First-principles data

Compound	Space group	Theory	Calculated energy gap [eV]
RhAl3S6	R-3	r²SCAN+SOC	1.28